Computed values

r2SCAN+rVV10 with HSE06 band edges run on LaSb5O12(10-11)/SrZn2P2(0001) heterostructure finished: valence band offset E_v(LaSb5O12) − E_v(SrZn2P2) = -2.80 eV, conduction band offset E_c(LaSb5O12) − E_c(SrZn2P2) = 0.46 eV
r2SCAN+rVV10 with HSE06 band edges run on AlInP2(112) [zincblende (110)]/rhombohedral MoS2(0001) heterostructure finished: valence band offset E_v(AlInP2) − E_v(MoS2) = -0.07 eV, conduction band offset E_c(AlInP2) − E_c(MoS2) = 0.71 eV
r2SCAN+rVV10 run on LaS(100)/ScN(100) interface (remark: this method failed a lab check: work of separation) finished: work of separation per unit area = 0.84 J/m²
r2SCAN+rVV10 run on Nb2O5(111)/LuNbO4(010) interface finished: work of separation per unit area = 0.88 J/m², shortest interatomic distance across the interface = 2.10 Å, dipole potential step across the interface = 0.40 eV
r2SCAN meta-GGA run on a-Al2O3 with a RhTa overlayer (remark: a learned potential made the glass) finished: vacuum work function of the separated metal slab = 4.171 eV, W_sep (unrelaxed) = 2.371 J/m²
r2SCAN+rVV10 run on ZrN(100)/CdZnTe2(001) [zincblende (100)] interface (remark: this method failed a lab check: work of separation) finished: work of separation per unit area = 0.99 J/m²
HSE06 hybrid DFT run on Al_Si at the 7-fold CoSi2/Si(001) interface, 1.69×10¹⁴ per cm² (remark: another sort of site lies lower; an idealized interface; the same calculation in r2SCAN failed its lab check) finished: electron Schottky barrier height = 0.72 eV, Schottky barrier height to p-type material, φ_Bp = 0.43 eV
a dielectric-dependent hybrid with spin–orbit coupling run on LaAl0.25Y0.75O3/La0.5Bi0.5InO3 heterostructure (substrate: La0.5Bi0.5InO3(001)) finished: valence band offset E_v(LaAl0.25Y0.75O3) − E_v(La0.5Bi0.5InO3) = -0.609 eV, calculated energy gap of LaAl0.25Y0.75O3 = 6.605 eV, calculated energy gap of La0.5Bi0.5InO3 = 3.988 eV
r2SCAN+rVV10 run on cubic LaAlO3(110) (distorted by relaxation)/Mo(110) interface (remark: this method missed its lab check) finished: static relative permittivity of the film normal to the interface = 27.5
r2SCAN+rVV10 run on Pa-3 MgTe2(100) on I4/mmm CaO2(001) finished: work of separation per unit area = 0.70 J/m², shortest interatomic distance across the interface = 1.89 Å, dipole potential step across the interface = 0.31 eV
r2SCAN+rVV10 run on RuAl(110)/CrB-type VB(111) finished: interface separation energy = 4.69 J/m², effective work of adhesion min(W_sep, 2γ_metal) = 4.69 J/m², contact angle = 43 °, metal–substrate distance = 1.74 Å
r2SCAN+rVV10 run on Mo(110) on GaPO4(01−12) (berlinite structure) (remark: this method failed a lab check: a work of adhesion's change between two substrates) finished: interface separation energy = 1.89 J/m², effective work of adhesion min(W_sep, 2γ_metal) = 1.89 J/m², contact angle = 116 °